Calculated properties

Compound  Space group  Functional  Remark  Formation energy referenced to the I4mm phases of CsRbGeBr₄ and CsRbGeCl₄ [meV per atom]
BrCl₃CsGeRb  Imm2  HSE  doubtful: the cell and its end members may not have kept one structure  12.13
Br₃ClCsGeRb  I4mm  PET-MAD-S 1.6 (machine-learned potential)  doubtful: the cell and its end members may not have kept one structure  13.89